DFT results

Crystal	Space group	Case	Functional	Remark	Vacuum work function [eV]
monoclinic CaIn₃Bi₂	C2/c, #15	(001) surface, slab thickness = 13.2 Å	HISS	-	4.1
hexagonal HfCuZn	P6̄m2, #187	(112̄0) surface, slab thickness = 10.7 Å	r2SCAN+SOC	-	4.5
trigonal MoMnGaC	P3̄m1, #164	(112̄0) surface, slab thickness = 7.4 Å	HSE06	-	4.1
NpAs2	P4/nmm	(100) surface, 3.9 Å film	PBEsol	-	4.5
monoclinic Ti₂Ta₂C₃	C2/m, #12	(001) surface, slab thickness = 15.5 Å	r2SCAN+SOC	-	3.2
orthorhombic Rh₃Zn₂Al	Cmmm, #65	(010) surface, slab thickness = 6.3 Å	EV93	-	4.3
monoclinic ScPdIn₂	C2/m, #12	(110) surface, slab thickness = 11.2 Å	vdW-DF2	-	4.2
TiZnGa	-	(11-20) film, about 8 Å thick	vdW-DF-cx	-	4.7
Cr2GaC	R-3m	(11-20) surface, 7.1 Å film	r²SCAN	doubtful	4.2
tetragonal RhAu₂Zn₃	P4/mmm, #123	(110) surface, slab thickness = 4.3 Å	GAM	-	4.4
monoclinic La₂Pd₂Au₃	C2/m, #12	(001) surface, slab thickness = 13.4 Å	PBEsol	-	4.5
monoclinic LaZnGa₃	P2₁/m, #11	(001) surface, slab thickness = 5.7 Å	r²SCAN	doubtful	3.6
orthorhombic HfTi₃Si₄	Pmc2₁, #26	(010) surface, slab thickness = 10.1 Å	r²SCAN	-	4.0
monoclinic VNiGe	P2₁/m, #11	(001) surface, slab thickness = 13.4 Å	r²SCAN	-	4.5
tetragonal NbPt₂	I4/mmm, #139	(110) surface, slab thickness = 4.8 Å	vdW-DF-cx	-	4.5
tetragonal Hf₄NbC₅	I4/m, #87	(100) surface, slab thickness = 7.2 Å	r²SCAN	-	3.2